First-principles data

SrPd5Pt3TlSi8 [P1]; DFT-r2SCAN; formation energy from the elements: -0.61 eV per atom
Th7Co4Ge2Si7 [Cmmm]; DFT-r2SCAN; formation energy from the elements: -0.73 eV per atom
cubic perovskite BaNbO3 [Pm-3m]; DFT-r2SCAN; formation energy from the elements: -3.12 eV per atom
PbMg2ZrO6 [R-3]; DFT-r2SCAN; formation energy from the elements: -2.57 eV per atom
La15AuO24 [I4/m]; HSEsol; formation energy from the elements: -3.37 eV per atom
RbCrO2 [P63/mmc]; DFT-r2SCAN; formation energy from the elements: -2.02 eV per atom
Cu9Mg2InSn4Te16 [P-4]; r2SCAN+rVV10; formation energy from the elements: -0.27 eV per atom
TiTa2Nb2Ni14Te [I-4m2]; DFT-r2SCAN; formation energy from the elements: -0.33 eV per atom